Calculated properties

| Crystal | Space group | System | Method | Result |
|---|---|---|---|---|
| monoclinic BeLiN | P2₁/c, monoclinic | - | r2SCAN meta-GGA | mean Bader atomic volume of lithium 3.0 Å^3; mean Bader atomic volume of beryllium 1.7 Å^3; mean Bader atomic volume of nitrogen 20.5 Å^3 |
| YPtGeSi | Cmcm | - | r2SCAN meta-GGA | Ge 4p PDOS per atom integrated over occupied states 2.9; EF-referenced center of mass of the occupied Ge 4p partial DOS -3.63 eV; Si 3p PDOS per atom integrated over occupied states 2.8; EF-referenced center of mass of the occupied Si 3p partial DOS -4.57 eV |
| Mg6RhSb2 | P-62m | 121Sb Mössbauer spectrum | r2SCAN meta-GGA | Sb IS vs. InSb 0.54 mm/s; Sb quadrupole interaction eQV_zz 1.76 mm/s; Sb-site Vzz -4.01 ×10²¹ V/m²; ηQ(Sb) 0.00 |
| tetragonal MgSc₂YC | P4/mmm, tetragonal | - | r2SCAN meta-GGA | mean Bader atomic volume of yttrium 19.3 Å^3; mean Bader atomic volume of scandium 14.7 Å^3; mean Bader atomic volume of magnesium 36.9 Å^3; mean Bader atomic volume of carbon 20.8 Å^3 |